Calculated properties

revTPSS predicts that VMoN2 (P-3m1) (+2.4% biaxial strain in the (0001) plane, other dimensions held) has a DOS near E_F (about ±0.2 eV) of 0.498 states/eV per atom and a Fermi-surface average of v_F of 4.643 10⁵ m/s.